Simulation summary

HSE06 gives Y5CuS4 (space group C2/m) a calculated band-gap energy of 0.00 eV. r2SCAN predicts that YAgIn (space group P6₃/mmc, #194) has a N_4d(E_F) of Y in states/(eV·Y atom) of 0.94, a N_4d(E_F) of Ag in states/(eV·Ag atom) of 0.091, a N_5s(E_F) of In in states/(eV·In atom) of 0.017 and a N_5p(E_F) of In in states/(eV·In atom) of 0.50. r2SCAN predicts that AgZnAsS₃ (space group Cc, #9) has an As 4p electron count per atom (filled states) of 2.7, a S 3p electron count per atom (filled states) of 4.8 and a VBM-referenced center of mass of the occupied S 3p partial DOS of -2.89 eV. HSE06 gives Y₃TaO₇ (space group Cmcm, #63) a calculated band-gap energy of 5.16 eV. r2SCAN predicts that LaNiRhSb₂ (space group P4/nmm, #129) has a volume per atom of 20.9 A^3/atom. r2SCAN gives BaHfS₃ (barium hafnium sulfide) (space group Pnma, #62) a minimum hafnium–sulfur bond distance d_min of 2.43 Å and a minimum barium–sulfur bond distance d_min of 3.18 Å. r2SCAN gives Ni₁₅CuGe₄ (space group P4/mmm, #123) a Ni 3d electron count per atom (filled states) of 8.9, an occupied Ni 3d band centre relative to E_F of -2.03 eV, a Cu 3d electron count per atom (filled states) of 9.7, an occupied Cu 3d band centre relative to E_F of -2.93 eV, a Ge 4s electron count per atom (filled states) of 1.5 and an occupied Ge 4s band centre relative to E_F of -9.85 eV. r2SCAN predicts that FeAlB (space group Pmma, #51) has a formation enthalpy of -0.14 eV/atom. r2SCAN predicts that CaY₁₅O₂₄ (space group C2, #5) has an average QTAIM charge of Ca of 1.57 e, an average QTAIM charge of Y of 2.21 e and an average QTAIM charge of O of -1.45 e. r2SCAN gives YMn₆Si₆ (space group P6/mmm, #191) an average QTAIM charge of Y of 1.61 e, an average QTAIM charge of Mn of 0.16 e and an average QTAIM charge of Si of -0.43 e. r2SCAN+rVV10 predicts that C17H12N2O4 (space group P-1) has a minimum carbon–hydrogen bond distance d_min of 1.08 Å, a minimum carbon–oxygen bond distance d_min of 1.21 Å, a minimum oxygen–nitrogen bond distance d_min of 1.22 Å, a minimum carbon–nitrogen bond distance d_min of 1.32 Å and a NN C–C separation of 1.36 Å. r2SCAN gives YSc₂Zn₃ (space group P4/mmm, #123) a bulk elastic modulus of 76 GPa.